Simulation summary

At the AM05 level, Fe2Au4Pd3 (C2/m) (remark: doubtful: it includes the strain energy of another functional's geometry) shows an energy of formation of -0.01 eV per atom.
According to DFT-r2SCAN, BiNa₃O₄ (P2/c) has an energy of formation of -1.57 eV per atom. Experiment gives it a formation enthalpy of -288 kcal/mol (298 K).
At the DFT-HSE06 level, SrBaNaO₆At (F4̄3m) shows an energy of formation of -1.71 eV per atom.
According to MACE-MPA-0 (machine-learned potential), Ga₂ZnSr₂ (C2/m) has an energy of formation of -0.39 eV per atom.